Simulation summary

Q: What does PET-MAD-S 1.6 (machine-learned potential) give for Hf3Ti3Mo2WCu3 (space group Imm2)?
A: The S-wave velocity of the polycrystalline material is 2.294 km s⁻¹ and the Debye temperature derived from elastic moduli is 303.0 K.

Q: What does vdW-DF2 give for HfZrMoCo (space group P4mm, No. 99)?
A: The D(E) averaged from about 0.2 eV below to about 0.2 eV above EF is 0.916 states/eV per atom, the average Fermi velocity is 3.221 10⁵ m/s, the near-EF spin polarization is -11.28 % and the maximum site-projected spin moment is 0.631 μ_B.

Task: estimate the r2SCAN+SOC result for CaVPt2Sn (space group I-4m2, No. 119).
Answer: volume 20 Å³/atom

Task: estimate the PET-OMAD-S+D3(BJ) (machine-learned potential) result for BiSbSTe2 (space group Cm) (+1% uniaxial strain along [010]).
Answer: energy relative to the unstrained structure 0.387 meV per atom and stress along the uniaxial loading direction (positive for tension) 0.427 GPa